compound, space group, case, method, result
AgZnScF6, P-31c, -, r²SCAN, modulus of rigidity 14.9 GPa; Young's modulus 40.6 GPa; Poisson's ratio ν 0.37; volumetric mass density 4.30 g cm⁻³; bulk modulus B 42.2 GPa; universal elastic anisotropy index 1.5
CoCrO4·H2O, No. 15, -, HSE, calculated band gap 2.78 eV
PtCrO4, No. 109, -, r²SCAN, calculated E_g (insulating spin channel) 1.48 eV
YMnInS3, No. 62, -, r2SCAN+rVV10, DOS effective mass m*_DOS (holes) 1.3 m_0; valence band effective density of states N_v at 300 K 3.5e+19 cm⁻³; VB1–VB2 splitting in the spin channel of the VBM 0.00 eV
Sc3NiRh2Sn3, No. 189, 119Sn Mössbauer spectrum, r²SCAN, tin isomer shift referenced to SnO2 or CaSnO3 1.66 mm/s; quadrupole splitting ΔE_Q of Sn -1.20 mm/s; Sn-site V_zz 13.1 ×10²¹ V/m²; electric field gradient asymmetry η at the tin nucleus 0.85
Mn12O7F17, No. 1, -, r2SCAN+U, calculated E_g (insulating spin channel) 4.74 eV
SmPt2Si2, No. 129, -, r²SCAN, hyperbolic bandwidth 0.00 eV; absorptive part ε_2 of the interband dielectric function averaged from 800 to 2500 nm 25
KCuPO4 (potassium copper phosphate), No. 64, -, r²SCAN, electron DOS mass m_de 17 m_0; N_c at 300 K 1.7e+21 cm⁻³; energy of the next same-spin conduction band above the lowest conduction band 0.00 eV; m_h* 6.5 m_0; DOS effective mass m*_DOS (holes) 7.7 m_0; valence band effective density of states N_v at 300 K 5.3e+20 cm⁻³
NaCdInCl4, No. 11, -, r2SCAN+rVV10, cell volume per atom 27.6 Å³/atom
Nb2Pd3Pt4, C2/m, -, r²SCAN, unscreened intraband plasma energy 3.46 eV; lowest of the three principal unscreened plasma energies 2.89 eV; percentage of solar radiation absorbed by an opaque slab 40 %; light transmittance τ_v of a 10 nm layer 14 %; hyperbolic bandwidth 0.00 eV; absorptive part ε_2 of the interband dielectric function averaged from 800 to 2500 nm 41
Y2Pt3Cu, No. 194, -, r²SCAN, Y 4d PDOS per atom integrated over occupied states 2.1; occupied Y 4d band centre relative to E_F -3.04 eV; Pt 5d PDOS per atom integrated over occupied states 9.0; occupied Pt 5d band centre relative to E_F -3.72 eV; Cu 3d PDOS per atom integrated over occupied states 9.7; occupied Cu 3d band centre relative to E_F -2.88 eV
FeRh2O6, No. 162, -, r2SCAN+U, interband contribution to ε_2 at 3 eV 5.3; interband contribution to ε_2 at 5 eV 9.2